DFT results

* bond-breaking step CH3CH2I* → CH2CH2I* + hydrogen adatom on ruthenium (0001) with a preadsorbed C2H5 density of 4.9 nm⁻², surface cell area 1.02 nm²: RPBE//rev-vdW-DF2 (remark: the layer has a lower arrangement that the search missed; the barrier may be too high, as the path starts above the reactants' lowest state; the search may have missed a lower arrangement of the layer; the clean surface's value is doubtful) coverage-induced shift of the transition-state energy from its clean-surface value, both relative to the gas phase 2.29 eV